Computed values

Compound	Space group	System	Theory	Remark	Result
bare TiN(100)	-	reaction Mo(PhEt)2 → Mo(PhEt)* + PhEt* (Mo(PhEt)2 = bis(ethylbenzene)molybdenum) at a full inhibitor layer of acetylacetone (enol) (bound by Hacac → C5H7O2* + ½ H2; 3.4 per nm²), 1.78 nm² cell, gas at 10 Pa	transition-state theory on rev-vdW-DF2//r2SCAN+rVV10	not checked against measurements; a surface atom is drawn up, over an unknown barrier; from a constrained structure, not a true saddle; with estimated vibrations	base-10 logarithm of the unimolecular rate constant from the adsorbed state in s⁻¹ at 250 °C -65.0
anatase-type TiO2 doped with 1 Ti-site Ca and 2 O-site F per 16 formula units	-	most stable ordering identified (P-4m2), optimized at zero stress, undistorted anatase axes labeled so that a ≤ b	PBEsol on r2SCAN+rVV10 geometries	not checked against measurements	mean Born effective charge Z*_aa of Ti 6.31 e; mean Born charge of titanium in the b direction 6.31 e; average Born effective charge of Ti along the c axis 5.61 e; mean Born effective charge Z*_aa of Ca 2.43 e; mean Born charge of calcium in the b direction 2.43 e; average Born effective charge of Ca along the c axis 2.69 e
NiSi	Pnma	P migration by the interstitial mechanism, at rest P takes a site of Ni and pushes that atom out, in the fastest direction, along [010], under 1 bar of P2, as if the solution stayed dilute and no compound formed	PBEsol + harmonic transition-state theory on rescaled r2SCAN geometries and vibrations	not checked against measurements; one saddle of the network is mostly a move of host atoms, with an assumed prefactor; reaching this path from the most stable site may cost more	log10 permeability in atoms/(m·s) at 100 °C -22.1; log10 permeability in atoms/(m·s) at 400 °C -4.7; log10 permeability in atoms/(m·s) at 800 °C 3.5
amorphous SiO2 surface with an OH density of 4.1 nm⁻²	-	tetrakis(dimethylamido)hafnium adsorbed on a full inhibitor layer of benzotriazole (bound by benzotriazole + OH* → C6H4N3* + H2O; 2.1 per nm²), 1.45 nm² periodic slab model	optB88-vdW//r2SCAN+rVV10	not checked against measurements; one patch of a glass that a learned potential made; the slab has a lower form	molecular adsorption energy, E(surface + molecule) − E(surface) − E(molecule) -1.23 eV
gas-phase abstraction Ir(MeCp)(cod) + OH → Ir(cyclo[CH2CH2CHCHCH2CHCHCH])(MeCp) + H2O	-	cod: 1,5-cyclooctadiene	transition-state theory with Eckart tunneling on PBE0-D3(BJ)//ωB97X-D3(BJ)	not checked against measurements; overstated, as the saddle lies below the reactants	base-10 logarithm of the limiting high-pressure rate constant k_∞ in cm³ molecule⁻¹ s⁻¹ at 100 °C -9.6; base-10 logarithm of the limiting high-pressure rate constant k_∞ in cm³ molecule⁻¹ s⁻¹ at 200 °C -10.2; base-10 logarithm of the limiting high-pressure rate constant k_∞ in cm³ molecule⁻¹ s⁻¹ at 300 °C -10.7; base-10 logarithm of the limiting high-pressure rate constant k_∞ in cm³ molecule⁻¹ s⁻¹ at 400 °C -11.1
transfer of one nitrogen atom from adsorbed MoNCl4 to the Mo/N-terminated β-Mo2N(001) surface to leave adsorbed MoCl4	-	-	optB88-vdW//rev-vdW-DF2	the same calculation in rev-vdW-DF2 missed its lab check; the program warned about an electronic state; a much lower path may exist	energy barrier for the surface reaction from the adsorbed initial state 1.42 eV
aqueous cleavage of the In-O bond of [In(OH)3-OSi(OH)3]⁻ (a cluster model of a silicate of In) by HF with H3O⁺	-	3 more waters included explicitly, 1 mol dm⁻³ etchant with its components already associated, metal first takes up the new ligand	ωB97M-V/C-PCM//B3LYP-D4	this method missed its lab check; the metal has fewer neighbors than in many solids, so may react far more easily than its film; the metal may hold too few waters; ωB97M-V's barriers on metals are below measured ones; forms with a further bridge, which can be much lower, were left out	Gibbs free energy barrier at 25 °C (largest rise from the reactants or any preceding minimum) 41.1 kJ mol⁻¹; log10 of the per-bond transition state theory rate in s⁻¹ at 25 °C with 1 M preformed etchant complex 5.6
CoCp(CO)2 adsorbed on Ru(0001), with a quarter layer of O in hcp hollows (2×2)	-	molecular adsorbate, areal density 0.99 nm⁻²	r2SCAN+rVV10	not checked against measurements	adsorption energy E_ads (negative = exothermic) -3.42 eV
beta-Si3N4	P63/m	C on Si's site next to C on Si's site, charge -2, atom: N with 2 Si at 1.62 Å, 2.7 Å from the defect	PBEsol ΔSCF on r2SCAN geometries	such values missed their lab check	ΔE_B(N 1s) relative to the same site in the perfect lattice -3.25 eV; ΔE_B(N 1s) relative to the perfect-crystal N site average -3.15 eV
Ge(100)-(2×1), with one H on each dimer atom	-	Ge2H6 adsorbed, 1.28 nm² cell	optB88-vdW//r2SCAN+rVV10	not checked against measurements	molecular adsorption energy, E(surface + molecule) − E(surface) − E(molecule) -0.47 eV
the reaction MoCp(CO)2(NO)* → MoCp(CO)2* + NO* on Mo(110) precovered with 1.1 (Cp) per nm²	-	1.75 nm² cell	r2SCAN+rVV10//rev-vdW-DF2	the same calculation in rev-vdW-DF2 missed its lab check on clean surfaces' barriers; only an estimate, as no saddle converged; the clean surface's value is doubtful	TS energy shift, covered minus clean surface, gas-referenced -0.04 eV
Al3Sc	#221	suspended (111)-oriented film, 1.18 nm in thickness,, 5-atomic-layer slab, ordered H adsorption on the top side at a coverage of 3.5 × 10¹⁴ atoms/cm², conduction along [1-21] at 300 K	PBEsol on rescaled r2SCAN geometries	not checked against measurements	ballistic electrical conductance per unit width with a rigid -0.2 eV shift of the Fermi level 5.65 G₀/nm; ballistic electrical conductance per unit width with a rigid -0.1 eV shift of the Fermi level 4.81 G₀/nm; ballistic electrical conductance per unit width with a rigid +0.1 eV shift of the Fermi level 5.48 G₀/nm; ballistic electrical conductance per unit width with a rigid +0.2 eV shift of the Fermi level 5.68 G₀/nm
Ag	#225	cleavage fracture on (111) planes, split where the atomic layer spacing is 2.37 Å	r2SCAN	-	number of broken bonds per unit area 41.1 per nm²; P-wave modulus perpendicular to the plane 158 GPa
Pd	#225	interstitial Cl diffusion, Cl2 atmosphere at 1 bar, treated as a dilute solid solution with no compound precipitation	RPBE + harmonic transition-state theory on rescaled r2SCAN geometries and vibrations	not checked against measurements; run without spin, though r2SCAN would give the crystal moments	log10 permeability in atoms/(m·s) at 100 °C -32.5; log10 permeability in atoms/(m·s) at 400 °C -10.1; log10 permeability in atoms/(m·s) at 800 °C 0.3
α-AlF3(01-12), five-coordinated site	-	reaction Al(hfac)* + F* + Hhfac(g) → Al(hfac)2* + HF(g) at a top Al atom (originally bonded to 5 F), in-plane supercell area: 1.92 nm2	ωB97M-V//r2SCAN+rVV10	not checked against measurements; a state may be metastable	energy change on ligand uptake 0.84 eV
amorphous indium gallium zinc oxide with an atomic ratio of In:Ga:Zn = 1:2:1	-	O atom (of a hydroxyl; neighbours Ga at 2.05 Å (which has 4 O), Zn at 2.07 Å (4 O), In at 2.28 Å (5 O); H at 0.970 Å; 0.97 Å from the defect) at interstitial H (charge -1; as a hydroxyl; nearest metals Ga at 2.3 Å, Zn at 2.3 Å, In at 2.6 Å, Ga at 2.8 Å and Ga at 3.0 Å)	HSE06 ΔSCF on r2SCAN geometries	a learned potential made the glass; it may ionize in a larger cell; metals trap two of the electrons, and in HSE06 such forms are almost never as stable as charge +1; without the cell's charged background, about 0.2 eV higher per unit of positive charge	E_B(O 1s) − ⟨E_B(O 1s, defect-free film)⟩ 1.96 eV
clean α-Al2O3(0001)	-	surface Al atom (bonded to 3 O, and to F of the adsorbate; 0.7 Å above the adsorbate-free surface's top heavy atom) beside reacted CF2 (split into CF (on Al and O) and F (on Al)), surface coverage 0.73 nm⁻²	r2SCAN on r2SCAN+rVV10 geometries	other products may be lower	Bader effective charge of aluminum in the ground state 2.50 e; Bader charge on Al in the core-hole state, including the charge of the hole 2.98 e
Hf dopant on the Zr site at the 180° (010) domain wall in orthorhombic Pca2_1 ZrO2	-	tetragonal motif maintained across the boundary, polar layers not offset, defect with charge 0 at (0, 0, 0) in the paraelectric parent cell, 54 Å² of boundary per defect, boundary motion via O ions shifting inside their own cation tetrahedra	r2SCAN on r2SCAN+rVV10 geometries	not checked against measurements	domain-wall step barrier through the defect, easier direction 0.049 eV; activation energy for the domain wall to step through the defect (harder direction) 0.088 eV; overall DW propagation barrier across the defect site (easier direction) 0.104 eV; overall activation energy for the domain wall to cross the defect, harder direction 0.104 eV; ΔE‡ for motion of the undefected domain wall, same area of wall 0.056 eV
free pair of neutral scandium and nickel atoms	-	projectile: Ni, target: Sc at rest, energy: lab frame, scattering: classical, potential: repulsive part, state: lowest found	scalar-relativistic r2SCAN	not checked against measurements	nuclear stopping cross section at 231 eV 336 eV Å²; nuclear stopping cross section at 692 eV 622 eV Å²; nuclear stopping cross section at 2306 eV 1130 eV Å²; nuclear stopping cross section at 6917 eV 1720 eV Å²
transfer of one Cl atom from adsorbed cyclo[C(CH2CH3)(SiCl2)CHCHCHCH] to the surface, giving cyclo[C(CH2CH3)(SiCl)CHCHCHCH]*, on the silicon-terminated (111) facet of CoSi2	-	-	optB88-vdW//rev-vdW-DF2	the same calculation in rev-vdW-DF2 missed its lab check	energy barrier for the surface reaction from the adsorbed initial state 0.13 eV
c-BN	-	O substituting for N, defect charge +1, carrier-phonon scattering not included	r2SCAN + T-matrix and Boltzmann transport	this method missed its lab check on dopants that give free carriers; the defect's scattering is probably a little low	κ_ph (T = 300 K, n_def = 1 × 10¹⁷ cm⁻³) 814 W/(m K); κ_L at 300 K with 1 × 10¹⁸ defects/cm³ 811 W/(m K); lattice thermal conductivity at 300 K for a defect concentration of 1 × 10¹⁹ cm⁻³ 786 W/(m K); lattice thermal conductivity κ_L (300 K, 1e20 defects/cm³) 639 W/(m K); lattice thermal conductivity at 300 K for a defect concentration of 1 × 10²¹ cm⁻³ 370 W/(m K)
InGaZnO4	P2/m	interstitial F next to interstitial H, Ga and Zn ordered in rows, charge 0, atom: Ga with 5 O at 1.90 to 2.08 Å and 1 F at 1.93 Å, 1.9 Å from the defect	PBEsol ΔSCF on r2SCAN geometries	such values missed their lab check, which had only other elements	Ga 2p core-level shift relative to the perfect crystal -0.07 eV
N(CH3)2 overlayer on C54 TiSi2(131) (mixed Si/Ti termination, a < b < c)	-	periodic surface cell of 1.11 square nanometres	r2SCAN+rVV10//rev-vdW-DF2	not checked against measurements; a forced packing, past saturation	mean formation energy per adsorbate at 6.3 per nm², referenced to CH4(g), NH3(g) and H2(g) 1.85 eV
gaseous NH2SiH2NHSiH2OH	-	-	ωB97X-D3(BJ)	-	dipole moment 3.02 D